Formula  Space group  Theory  Crystallographic density Dx [g/cm3]  E_compound − E_competing phases [meV/atom]  Cohesive energy per atom [eV atom⁻¹]  Density of states at the Fermi energy [per eV per atom]
Ag₂Sc  I4/mmm  r2SCAN+rVV10  7.90  -56  3.81  0.36